First-principles data

| Formula | Theory | Remark | E_step − E_terrace (adatom at the lower step edge) [eV] |
|---|---|---|---|
| individual Co adatom at the Rh(111) B-step with triangular microfacets | r2SCAN+rVV10 | the slab's magnetism may be an artefact | -0.800 |
| individual Cu adatom at the Ir(111) B-step with triangular microfacets | RPBE | - | -0.499 |
| lone copper adatom at an A step on Cu(111) whose edge has ruthenium in every second site | RPBE | the added element's arrangement is assumed | -0.723 |
| isolated Ru adatom at the A-type step (square microfacet) of Ru(0001), with every third edge site occupied by Sn | RPBE | the adatom is metastable, as it's lower once it enters or rearranges the surface; functionals disagree on its spin; the added element's arrangement is assumed | -1.005 |
| a single Al adatom at a B step (with a triangular microfacet) of Al(111) | PBEsol | - | -0.702 |
| single Cu adatom at a close-packed step of fcc Co(100) | r2SCAN+rVV10 | - | -0.666 |